Simulation summary

compound  space group  case  theory  result
L12 PtNi3  Pm-3m  (111) surface, 8.4 Å film  PBE  net moment 0.66 μB per atom
gallium monosulfide (GaS)  -  atomically thin sheet  PBE+D3(BJ)  theoretical band gap 2.28 eV
1T-vanadium(IV) sulfide  -  atomically thin sheet, 4 layers thick  r2SCAN  work function 5.63 eV
IrPtSi₂  P2₁/m  As_Si defect (6-fold site), 1-in-16 replacement  PBEsol  lattice constant a 5.420 Å; lattice constant b 3.584 Å; lattice constant c 6.014 Å; mean distance from the doped site to its 6 nearest neighbours 2.531 Å; change in volume per atom 0.749 %
Sc₄InAlBN₇  Cm  -  PET-OMAD-S (machine-learned potential)  highest zone-centre vibration of the computed cell 1163 cm⁻¹
face-centered cubic elemental rhodium (0 0 1)  -  slab thickness = 5.7 Å  PBE  mean distance to the nearest neighbour 2.654 Å; distance between the film's outermost nuclei 3.676 Å; shortest distance between two atoms 2.654 Å
iron diantimonide (FeSb₂)  Pnnm  (0 1 0) facet, slab thickness = 16.3 Å  PBE  mean distance to the nearest neighbour 2.568 Å; distance between the film's outermost nuclei 15.11 Å; shortest distance between two atoms 2.549 Å
Ag2O  -  (111) film, about 8 Å thick  revPBE  electron affinity 4.55 eV